{"formula": "ThPb", "case": "(11-20) film, about 9 Å thick, with Sn for the outermost Pb", "xc": "DFT-PBEsol", "mean nearest-neighbour distance [Å]": 3.276, "thickness between the outermost atoms [Å]": 6.582, "nearest-neighbour separation between a substitutional atom and the host film [Å]": 3.291}
{"formula": "rhombohedral Si2CGe", "sg": "R3m", "xc": "DFT-PBEsol", "ΔHf [eV/atom]": 0.34}
{"formula": "tetragonal In2CdO4", "sg": "I41/amd", "xc": "PBE0@PBE", "computed largest Eg near the Fermi energy [eV]": 3.022, "computed energy gap between occupied and unoccupied states [eV]": 3.022}
{"formula": "tetragonal Au2NaK", "sg": "P4/mmm", "case": "(110) facet, film 8.0 angstroms in thickness", "xc": "RPBE", "electron work function [eV]": 2.94}
{"formula": "hexagonal NbZrN2", "sg": "P-6m2", "case": "(11-20) facet, film 9.1 angstroms in thickness", "xc": "AM05", "electron work function [eV]": 3.22}
{"formula": "AgCuAl", "sg": "P3m1", "case": "(11-20) surface, 4.2 Å film", "xc": "DFT-PBEsol", "mean nearest-neighbour distance [Å]": 2.531, "vertical distance between the film's topmost and bottommost nuclei [Å]": 2.888, "minimum distance between any two atoms [Å]": 2.388}
{"formula": "orthorhombic Zn3MgO4", "sg": "Amm2", "xc": "DFT-PBEsol", "volume per atom [Å³/atom]": 12.4}
{"formula": "BC8 Si", "case": "(110) facet, slab thickness 7.0 Å, H-passivated", "xc": "PET-OMat-S (machine-learned potential)", "surface energy referenced to the bulk and molecular H2 [J/m2]": 0.029}